Simulation summary

Q: What does GGA-PBEsol give for Be$_{2}$Mg$_{2}$STe$_{3}$ [Pmm2]?
A: The static dielectric constant is 9.6.

Q: What does GGA-PBEsol give for Bi$_{4}$O$_{7}$ [P$\bar{1}$] (+2% (001) biaxial strain) (remark: doubtful)?
A: The static dielectric constant is 40.8.

Q: What does GGA-PBEsol give for M-fergusonite lutetium niobate (ε_[100] = +2.4%, uniaxial)?
A: The static dielectric constant is 22.3.
Experiment gives unstrained LuNbO4 (C2/c) a static permittivity of 17.4 (ceramic, microwave frequency (GHz)).

Q: What does GGA-PBEsol give for PtRuTiHfSb2 [Cc, No. 9] (+2.4% [010] uniaxial strain, lateral dimensions fixed) (remark: doubtful)?
A: The static dielectric constant is 27.6.

Q: What does GGA-PBEsol give for KN3 [R-3m] (+4.5% shear strain between [1-100] and [11-20])?
A: The static dielectric constant is 4.6.
As measured, unstrained KN3 (I4/mcm) has a static permittivity of 6.9.

Task: estimate the GGA-PBEsol result for InSnBr$_{3}$ [C2/m] (remark: doubtful).
Answer: static dielectric constant 27.8

Task: estimate the GGA-PBEsol result for Lu$_{2}$Zr$_{2}$O$_{7}$ [C2/m].
Answer: static dielectric constant 11.5

Task: estimate the GGA-PBEsol result for La$_{2}$YScO$_{6}$ [P1].
Answer: static dielectric constant 17.1